First-principles data

formula & symmetry & method & bulk modulus B$_0$ [GPa] \\
\hline
Co$_4$NiPd$_3$ & R$\bar{3}$m & EAM (force field) & 175 \\